Calculated properties

Within DFT (PBE), a two-dimensional (2D) nanosheet of NbWS$_{4}$ is found to have a mean nearest-neighbor separation of 2.431 angstrom, a vertical distance between the top and bottom atoms of 3.140 angstrom, an a of 3.273 angstrom, a cell length b of 5.682 angstrom and a mean W-site bond distance (CN = 6) of 2.429 angstrom.
Within DFT (PBEsol), WMo3C4 in Imm2 (+3% shear strain between [001] and [010]) is found to have a mean nearest-neighbor separation of 2.152 angstrom, a shortest C–X distance (X in the first shell) of 2.148 angstrom and a longest C bond length in the first coordination shell of 2.225 angstrom.
Rh$_{6}$ScC$_{2}$S$_{2}$ in Pm (same cell size and shape as ScRh$_{6}$C$_{2}$Se$_{2}$) was studied in DFT (PBEsol), where its mean nearest-neighbor separation equals 2.113 angstrom and its average S-site bond length (first coordination sphere) equals 2.333 angstrom.
defect chalcopyrite Ga$_{2}$ZnSe$_{4}$ (applied [110]–[001] shear of +0.75%) was studied in DFT (PBEsol), where its mean nearest-neighbor separation equals 2.434 angstrom, its shortest Ga–X distance (X in the first shell) equals 2.430 angstrom and its longest Ga bond length in the first coordination shell equals 2.438 angstrom.